Computed values

TaKO<sub>3</sub> (Pm-3m), cubic perovskite, uniaxial tension along [110], lateral stresses relaxed by r2SCAN (remark: run without spin, though a magnetic state lies lower at the highest stress; past the first instability in r2SCAN) -> frequency of the softest non-translational phonon mode in a small supercell under 1% tensile strain (negative values denote imaginary modes) -1.73 THz, frequency of the softest non-translational phonon mode in a small supercell under 2.5% tensile strain (negative values denote imaginary modes) -3.48 THz, frequency of the softest non-translational phonon mode in a small supercell under 5% tensile strain (negative values denote imaginary modes) -5.46 THz, frequency of the softest non-translational phonon mode in a small supercell under 7.5% tensile strain (negative values denote imaginary modes) -7.08 THz, frequency of the softest non-translational phonon mode in a small supercell under 12.5% tensile strain (negative values denote imaginary modes) -10.58 THz, frequency of the softest non-translational phonon mode in a small supercell under 20% tensile strain (negative values denote imaginary modes) -14.78 THz
zinc-blende InP, Ga at the P position (Ga<sub>P</sub>), charge +3, spin 1/2, about Cs symmetry, nucleus: In with 4 P at 2.54 to 2.59 Å, 5.72 Å from the atom with the most spin, mean of 2 alike by HSE06 (remark: this charge is never the stable one; the isotropic part lacks core polarization) -> isotropic part of the ¹¹⁵In hyperfine interaction 50.2 MHz, ¹¹⁵In anisotropic HF coupling A<sub>aniso</sub> (A∥ = A<sub>iso</sub> + 2A_aniso) 10.1 MHz
clean (0001) surface of ruthenium, band of the antisymmetric deformation of CH3 bonded to Si (mixed with the antisymmetric deformation of CH3 bonded to Ru and Si; 2 modes per cell) at the reacting site after the step SiHMe3 → SiMe3* + H*, 1.0 nm² surface cell by PBEsol (remark: such values missed their lab check in r2SCAN+rVV10; the product may have lower forms) -> intensity-weighted mean harmonic frequency 1375 cm⁻¹
otherwise uncovered (110) surface of AlAs, reaction Al(CH3)2* → AlCH3* + CH3* (decomposition of an adsorbed fragment; the group's CH3 moves to a surface Al atom that is bonded to its site, and its Al atom bonds to a surface As atom that is two bonds from its site) at two bonded surface atoms (Al-CH3 and As-Al(CH3)2), 1.36 nm² supercell by transition-state theory on HSE06-D3(BJ)//r2SCAN+rVV10 (remark: r2SCAN+rVV10 missed its lab check on barriers; the surface rearranged as it relaxed) -> log10 of the rate constant in s⁻¹ from the start of the path at 400 °C 10.6, log10 of the rate constant in s⁻¹ from the start of the path at 550 °C 11.1, log10 of the rate constant in s⁻¹ from the start of the path at 700 °C 11.4